Simulation summary

At the DD-RSH-CAM level, Na on the Ba site (Na(Ba)) in rhombohedral barium nitride hydride (R3̄m) (remark: further charges may be stable) shows a (2+/-) charge transition level above the VBM of 1.58 eV and a (2+/-) charge transition level below the CBM of 0.83 eV.

At the r²SCAN with HSE06 band edges level, Li on the Mg site (Li(Mg)) in rhombohedral B₆Ba₂MgO₁₂ (R3̄) (remark: further charges may be stable) shows a (0/-) charge transition level above the VBM of 1.71 eV and a (0/-) charge transition level below the CBM of 5.48 eV.